Computed values

MoCp(CO)2(NO) adsorbed on Mo(321) precovered with 10.8 O per nm², in-plane cell area 1.67 nm²
functional: rev-vdW-DF2
shortest bond from adsorbate Mo to surface Mo: 2.93 Å
shortest bond from adsorbate C to surface Mo: 2.05 Å
shortest bond from adsorbate O to surface Mo: 2.02 Å
shortest bond from adsorbate N to surface Mo: 2.08 Å
longest Mo-C bond length within the adsorbate: 2.36 Å
longest C-C bond length within the adsorbate: 1.43 Å

an extra O atom in amorphous Ti47N33O20, in one cell, at the highest saddle of the easiest endless path, with nearby atoms Ti 1.79, Ti 2.11, Ti 2.13 Å away, without zero-point energy
functional: PBEsol on rescaled r2SCAN geometries
remark: not checked against measurements; exchange with the host's own atoms wasn't searched, and may be easier; for H in metallic glasses such barriers are mostly above the measured ones; a learned potential made the glass
activation energy of permeation (per atom, from triplet O2 gas): -1.66 eV
activation energy of diffusion: 2.98 eV

reaction Zr(CH3O)* + H* → Zr* + CH3OH* on Si-terminated ZrSi2(021) (axes c < a < b)
functional: optB88-vdW//rev-vdW-DF2
remark: the same calculation in rev-vdW-DF2 missed its lab check; the path's real top is probably higher; only an estimate, as no saddle converged
activation barrier from the separately adsorbed reactants: 2.34 eV

(0001)-oriented α-Al2O3 with a bare surface, band of the symmetric C-H stretch of CH3 bonded to N (2 modes per cell) at the reacting site after the step SiMe2(NMe2)2 → SiMe2(NMe2)* + NMe2*, in-plane cell area of 1.4 nm²
functional: DFT (PBEsol)
remark: other bonds also changed, which the equation doesn't show; the product may have lower forms
mean length of the stretching bonds: 1.104 Å

otherwise H-covered InN(0001), reaction C2H5* + H* → C2H6(g) (recombinative desorption) at two neighbouring top atoms (In-C2H5 and In-H), H on three top atoms in four, 1.30 nm² cell
functional: r2SCAN+rVV10
remark: this method missed its lab check on barriers; its electronic state is in doubt
reverse barrier (from the adsorbed products): 1.63 eV

LiF (Fm-3m), cleavage on the (110) plane, cut between atomic planes 1.41 Å apart, with Li and F outermost on both sides
functional: DFT (r2SCAN)
remark: on a k-mesh that may miss the band edges
calculated band gap (at a rigid opening of 0.55 Å): 9.00 eV

indium monophosphide, C at an interstitial site (C_{i}), q = +2, defect density 1×10²⁰ cm⁻³, without phonon-carrier scattering
functional: PBEsol (partly with r2SCAN force constants) + T-matrix and Boltzmann transport
remark: the same calculation in r2SCAN missed its lab check on dopants that give free carriers; the defect's scattering is probably a little low; from a small supercell, whose images affect the defect strongly
lattice thermal conductivity at 300 K (free paths limited by boundaries to 20 nm): 3.00 W/(m K)
lattice thermal conductivity at 300 K (free paths limited by boundaries to 100 nm): 5.12 W/(m K)
lattice thermal conductivity at 300 K (free paths limited by boundaries to 1000 nm): 7.36 W/(m K)

clean GaP(110) slab, etch step *GaCl2 + HCl(g) → *GaCl2-Cl + H (on 1 P), where Cl is shared with Ga (HCl splitting its H-Cl bond; once the site has reacted with 2 HCl), surface area of 1.25 nm² per cell
functional: transition-state theory on r2SCAN+rVV10
remark: not checked against measurements
log10 of the rate of crossing the barrier in s⁻¹ (from the gas at 1 Torr, per free site, 600 °C): 4.5
log10 of the rate constant of crossing the barrier in s⁻¹ (from an intermediate, 25 °C): -8.9
log10 of the rate constant of crossing the barrier in s⁻¹ (from an intermediate, 250 °C): 0.4
log10 of the rate constant of crossing the barrier in s⁻¹ (from an intermediate, 600 °C): 5.4

MoF5 on the Si-terminated (110) surface of Mo3Si precovered with 5.2 I/nm², in-plane cell area 1.35 nm²
functional: rev-vdW-DF2
remark: this method missed its lab check on clean surfaces; an adsorbed state may be short-lived
change in adsorption energy from the clean surface (positive if weaker): 0.70 eV

ordinary Si-Si bond with one extra S, near the interface of Si4O5N2 with Si(001), 1.0 angstroms inside the silicon from interface 1
functional: hybrid DFT (HSE06)
remark: one site in one model; not checked against measurements
binding energy (positive if bound) relative to a free S atom (charge 0 before and after): 3.53 eV
binding energy (positive if bound) relative to a free S atom (Fermi level at the VBM of Si): 3.53 eV
binding energy (positive if bound) relative to a free S atom (Fermi level at mid-gap of Si): 3.53 eV
binding energy (positive if bound) relative to a free S atom (Fermi level at the CBM of Si): 3.53 eV

3C-carborundum (F-43m), Cr incorporated on the Si sublattice (Cr_{Si}), defect charge +1, spin moment 1 μB, phonon-electron scattering not included
functional: r2SCAN + T-matrix and Boltzmann transport
remark: this method missed its lab check on dopants that give free carriers; the defect's scattering is probably a little low; leaves out scattering by the defect's spin or reorientation; may not be converged in the phonon mesh
threshold defect concentration (lowering the lattice thermal conductivity at 300 K by 10%): 6.8e+18 cm⁻³
threshold defect concentration (lowering the lattice thermal conductivity at 300 K by 50%): 1.5e+20 cm⁻³

monoclinic P21/c ZrO2 with 18.8% cation-site Tb doping and 4.69% of O sites vacant for charge compensation, zero external stress, random alloy modelled by one Zr26Tb6O61 SQS
functional: DFT (PBEsol)
mean static permittivity (at fixed strain): 19.8
lowest principal static permittivity (at fixed strain): 17.5
middle principal static permittivity (at fixed strain): 20.3
highest principal static permittivity (at fixed strain): 21.6

low-density amorphous InGaZnO4 (5.53 g/cm³), O atom (of a hydroxyl; neighbours Ga at 2.03 Å (which has 5 O), In at 2.08 Å (4 O); H at 0.981 Å; 0.98 Å from the defect) at interstitial H (charge +1; as a hydroxyl; nearest metals Ga at 2.4 Å, In at 2.7 Å, Ga at 2.8 Å, Zn at 2.9 Å and In at 3.5 Å), broadened by 1 eV, energy scale aligned to the experimental peak of ZnO
functional: r2SCAN with a full core hole
remark: not checked against measurements; a learned potential made the glass
peak cross-section of the O K-edge absorption (1st of 3 peaks): 0.32 Mb
peak cross-section of the O K-edge absorption (2nd of 3 peaks): 1.48 Mb
peak cross-section of the O K-edge absorption (3rd of 3 peaks): 0.47 Mb

MgZn7Se8 (F-43m), Ti on Zn's site, an ordered alloy, on the 4b site with 4 Se neighbours at a mean 2.47 Å
functional: hybrid DFT (HSE06)
remark: this method missed its lab check on levels
emission width at 300 K (hole capture at charge 0): 0.31 eV

outward diffusion of F at the Cu(100) surface, the most weakly bound atom of an adsorbed layer of 5.1 F atoms/nm² (3 per cell), with the others left on the surface, from its most stable site 2.15 to 4.3 Å deep to that on the surface
functional: rev-vdW-DF2 + harmonic transition-state theory
remark: not checked against measurements; metastable, as a structure with another adatom moved lies lower; a lower route may have been missed; a lower minimum on the inner side makes the barrier from there higher; the saddle leads to a state with another adatom moved
log10 of the rate constant in s⁻¹ (200 °C): 10.3
log10 of the rate constant in s⁻¹ (300 °C): 10.7
log10 of the rate constant in s⁻¹ (400 °C): 11.0

α-cristobalite SiO2(101) with a single-silanol density of 4.9 nm⁻², band of the O-H stretch of OH bonded to Hf (the higher in wavenumber of 2 such; one mode per cell) at the reacting site before the step O-HfCl(OH)2* + H2O → O-Hf(OH)3* + HCl (earlier: HfCl4 binds at O-H and loses Cl as HCl, then H2O replaces the grafted group's Cl with OH, releasing HCl (twice)), in-plane cell area of 1.6 nm²
functional: rev-vdW-DF2
mean length of the stretching bonds: 0.969 Å

hafnium(IV) silicate (I41/amd), B incorporated on the Si sublattice complexed with P incorporated on the Si sublattice (B_{Si}–P_{Si}), charge 0, Cs symmetry, local vibrational mode: the 2nd highest of 6, mostly of atoms other than the defect's P and B, in a phonon gap
functional: RPBE at r2SCAN's lattice
remark: its lab check passed, but had no case like this
harmonic wavenumber: 856 cm-1

reaction Mo(N(CH3)2)4* → Mo(CH3NCH2)(N(CH3)2)3* + H* on Si-terminated tetragonal MoSi2(112) precovered with 4.8 I per nm², in-plane cell area 1.65 nm²
functional: harmonic transition-state theory on rev-vdW-DF2
remark: this method missed its lab check on clean surfaces' barriers; includes a transfer of charge that depends on the cell, and is probably overstated; the layer rearranges into a higher form than its reference, and a lower one may exist; may be too fast, as any rise to the separated fragments isn't counted
log10 of the forward rate constant in s⁻¹ (200 °C): 0.2
log10 of the forward rate constant in s⁻¹ (300 °C): 2.3
log10 of the forward rate constant in s⁻¹ (400 °C): 3.9

Si(100)(2×1) with Cl–Si–Si–Cl dimers after replacement of Cl by F to a coverage of 0.8 × 10¹⁴ atoms/cm², recoil ejection of SiF from the surface, T = 0 K, supercell area 1.18 nm², one trajectory following a 8.288 eV outward normal recoil of the whole SiF species, with its Si atom 1.95 Å deeper than the topmost atom and 3 Si–Si bonds to the surface
functional: r2SCAN molecular dynamics
force pulling the SiF back (at 9.09 fs): 3.51 eV/Å
force pulling the SiF back (at 19.07 fs): 4.77 eV/Å
force pulling the SiF back (at 31.17 fs): 2.34 eV/Å
force pulling the SiF back (at 46.39 fs): 0.87 eV/Å
force pulling the SiF back (at 64.98 fs): 0.99 eV/Å
force pulling the SiF back (at 82.83 fs): 0.75 eV/Å

c-boron nitride, vanadium incorporated on the B sublattice, overall spin moment 2 μB when the defect charge is 0, 3 μB when it is -1
functional: DD-r2SCAN
remark: such values missed their lab check
relaxation energy (charge 0, from the geometry of charge -1): 0.55 eV
Huang Rhys factor (charge 0, from the geometry of charge -1): 6.8
effective phonon energy (charge 0, along the 0/-1 configuration coordinate): 69 meV
relaxation energy (charge -1, from the geometry of charge 0): 0.53 eV
Huang Rhys factor (charge -1, from the geometry of charge 0): 6.5
effective phonon energy (charge -1, along the 0/-1 configuration coordinate): 68 meV

A-lanthanum sesquioxide, Ge incorporated on the La sublattice complexed with a La vacancy (Ge_{La}–V_{La}), charge -1, spin 1/2, about C1 symmetry, nucleus: La with 7 O at 2.34 to 2.71 Å, 2.71 Å from the atom with the most spin
functional: DD-PBE0 on HSE06 geometries
remark: this charge is never the stable one
net spin on the atom (in its Voronoi cell): -0.006 electrons

AlH(CH3)2 adsorbed on Al-terminated RuAl(100) precovered with 1.9 dmbd per nm², 1.61 nm² cell, dmbd: 2,3-dimethylbutadiene
functional: RPBE//rev-vdW-DF2
remark: the same calculation in rev-vdW-DF2 missed its lab check on clean surfaces; the clean surface's cell may differ in width
change in adsorption energy from the clean surface (positive if weaker): 0.58 eV

gas-phase ligand exchange Cu(dmap)2 + AlH(CH3)2 → CuH(dmap) + Al(dmap)(CH3)2, dmap: 1-dimethylamino-2-propoxide
functional: transition-state theory with Eckart tunneling on PW6B95-D3(BJ)//ωB97X-D3(BJ)
remark: not checked against measurements; in ωB97M-V at 300 °C it's limited by collisions, so only an upper bound; overstated, as the saddle lies below the reactants; the pair may be trapped as a complex
log10 of the rate constant in cm³ molecule⁻¹ s⁻¹ (100 °C, high-pressure limit): -9.5
log10 of the rate constant in cm³ molecule⁻¹ s⁻¹ (200 °C, high-pressure limit): -9.4
log10 of the rate constant in cm³ molecule⁻¹ s⁻¹ (300 °C, high-pressure limit): -9.4
log10 of the rate constant in cm³ molecule⁻¹ s⁻¹ (400 °C, high-pressure limit): -9.4

bare monoclinic HfO2(-111) slab, one impact of a neutral 25 eV Xe atom, normal incidence, aimed 0.1 Å from the highest Hf atom, on a line passing 1.69 Å from O at the top and 0.10 Å from Hf 0.9 Å below the top, slab at 0 K
functional: r2SCAN molecular dynamics
remark: not checked against measurements; one trajectory, not a mean
exit angle of the reflected Xe (from the normal): 17 degrees
scattering angle of the reflected Xe (from its incident direction): 163 degrees

the reaction CH3CCH2* → CH3CCH* + H* on Si/Ti-terminated Ti5Si3(0001)
functional: optB88-vdW//rev-vdW-DF2
remark: not checked against measurements; the program warned about an electronic state
reaction energy (each species adsorbed separately): -1.92 eV

Si vacancy with added H near the interface of SiO2 on 4H-SiC(11-20), interface 1, depth 2.3 Å on the 4H-SiC side
functional: HISS
remark: one site in one model; the defect moves or rebonds away from this site; not checked against measurements
binding energy (positive if bound) relative to a free H atom (charge -1 before and after): 4.21 eV

Si3H8* dissociation into SiH3SiH2* + SiH3* on the silicon-terminated (210) surface of HfSi (b < c < a setting)
functional: r2SCAN+rVV10//rev-vdW-DF2
remark: the same calculation in rev-vdW-DF2 missed its lab check
energy of the transition state relative to the gas-phase reactant: -2.55 eV

aqueous cleavage of the Si-Si bond of SiH2(NH2)-SiH3 (a cluster model of silicon-rich nitride) by HF2⁻, 1 M etchant, 3 more waters treated explicitly, associative channel
functional: DLPNO-CCSD(T)/CBS//B3LYP-D4 plus ωB97M-V/SMD solvation
remark: this method missed its lab check; the change with temperature is unreliable
log10 of the Eyring rate per bond in s⁻¹ (80 °C, 1 mol/L of etchant): 4.4

Ti2AlN (P63/mmc), vacancy-assisted Bi migration, on the Al sublattice, in a pair with one Al vacancy
functional: PBEsol on r2SCAN geometries
remark: not checked against measurements; activation energies built on it missed their lab check
migration barrier (within the (001) plane): 0.80 eV
top of the highest hop in which the guest moves (above the lowest guest-vacancy pair): 0.50 eV

reaction SiH3N(CH3)2* → N(CH3)2* + SiH3* on Ni/Si-terminated NiSi(111) precovered with 1.9 dmap per nm², 1.54 nm² cell, dmap: 1-dimethylamino-2-propoxide
functional: rev-vdW-DF2
remark: this method missed its lab check on clean surfaces' barriers; the layer has a lower arrangement that the search missed; any barrier to entering the layer is left out
energy of the transition state relative to the gas-phase reactant: -0.63 eV

clean Co(0001) surface, C atom (in CH3; bonded to 3 H, and to 3 Co of the surface) of the adsorbed product of the step AlMe3 → AlMe2* + Me*, 1.19 nm⁻² coverage
functional: r2SCAN ΔSCF on r2SCAN+rVV10 geometries
remark: its lab check passed, but had no case like this; the product may have lower forms
core-level C 1s binding energy (from the Fermi level, calibrated to one measured line): 283.72 eV

ruthenium monosilicide (Pm-3m), vacancy-assisted Sc migration, at a Ru lattice site with a paired Ru vacancy, rich limits bounded by the pure elements or by spontaneously forming vacancies, no competing compounds included
functional: PBEsol on r2SCAN geometries
remark: the same calculation in r2SCAN missed its lab check; may not be converged with the cell's size; an upper bound; diffusion in real samples may be far faster
activation energy of diffusion with equilibrium vacancies (Ru-rich): 4.88 eV
activation energy of diffusion with equilibrium vacancies (Si-rich): 3.96 eV